- thermal atomic layer deposition of Mo on Mo(110) using Mo(CO)6, HI and H2, pulsed in that order, doses: 10 Pa for 2 s then 100 Pa for 10 s then 100 Pa for 10 s, with 5 s purges: a mean-field microkinetic model on optB88-vdW//rev-vdW-DF2 (worse than guessing on published processes) (remark: this model missed its lab check; the model has no sink for the precursor's carbon, so any that stays limits growth; saturation is unsure, as dense layers rebuild the surface; unlimited, CVD-like growth from an endless supply of gas, with solid C favoured) net number of Mo atoms deposited per unit area per cycle at 100 °C 0.40 atoms/nm², net number of Mo atoms deposited per unit area per cycle at 200 °C 390 atoms/nm², net number of Mo atoms deposited per unit area per cycle at 400 °C 38000 atoms/nm²